{"compound": "orthorhombic intermetallic Au4InSn2", "space_group": "Pbam", "system": "Mg substituting for In (Mg_In), 1 in 4", "method": "r2SCAN+rVV10", "energy of substitution [eV]": -0.30}
{"compound": "rhombohedral CuZn2GaSe4 (copper zinc gallium selenide)", "space_group": "R3m", "system": "neutral Se vacancy (V_Se) (next to 1 Ga and 3 Zn), 32-atom cell", "method": "hybrid DFT (HSE06)", "average DOS within approximately ±0.4 eV of the Fermi level [states/eV per atom]": 0.152}
{"compound": "(10-10) hexagonal intermetallic La2Rh3Zn surface", "space_group": "P63/mmc", "system": "9.6 Å film", "method": "DFT (r2SCAN)", "average DOS within approximately ±0.2 eV of the Fermi level [states/eV per atom]": 0.658}
{"compound": "Bi2Sb4S4Te5", "space_group": "Cm", "system": "sheet, 1 layer", "method": "PET-MAD-S 1.6+D3(BJ) (machine-learned potential)", "cleavage energy Ecl [J/m^2]": 0.32}